Computed values

orthorhombic GaZr5HfSb2 [Amm2, #38] by DFT-HSE06 → atomic volume 21.7 Å3/atom